Computed values

With r2SCAN, we obtain for a neutral native F interstitial in AgHgF6 (space group P-1, no. 2) (32-atom cell) a maximum host-atom displacement of 1.883 Å.
With PBEsol, we obtain for a (100) slab of UCoAs2 (space group P4/nmm, no. 129) (7.8 Å film) a surface energy σ of 1.42 J m-2.
With r2SCAN, we obtain for a neutral Ti monovacancy in Ti2RuAl3 (space group P63/mmc, no. 194) (36-atom cell, from the pure elements) an energy of formation of 2.83 eV.
Calculations on neutral antisite Mg on the In sublattice in Mg4Pd3In (space group P4/mmm, no. 123) (32-atom cell) with r2SCAN yield a mean radial shift ⟨Δr⟩ of the defect's first neighbours (negative if inward) of -0.016 Å and a maximum host-atom displacement of 0.051 Å.
Calculations on the (001) surface of NiAu (space group P4/nmm) (20.8 Å film) with optPBE-vdW yield a magnetization M of 0.23 μB/atom.
Calculations on InGa4AsSb4 (space group Imm2) with PET-MAD-S 1.6 (machine-learned potential) yield a bulk elastic modulus of 50 GPa.
Calculations on Mg substituting for Mn in MnFeAs (space group F-43m) (1 in 8) with r2SCAN (remark: doubtful) yield a cell length a of 5.663 Å, an avg. dopant–NN distance (4 neighbors) of 2.555 Å and a ΔV_atom/V_atom of 4.132 %.
Calculations on a two-dimensional (2D) nanosheet of VPt2SSe5 (space group Cm, no. 8) (1 layer) with MVS yield a maximum spin magnetic moment on a single atom of 1.288 μ_B.